Simulation summary

Crystal & Symmetry & System & Method & Average O–Ga bond length (3 bonds of the defect O, 64-site supercell, single k-point) [Å] & net μ$_{spin}$ [Bohr magnetons] \\
\hline
zinc-blende GaP & F-43m & O on P's site, charge 0, C3v symmetry & r²SCAN & 2.012 & 1 \\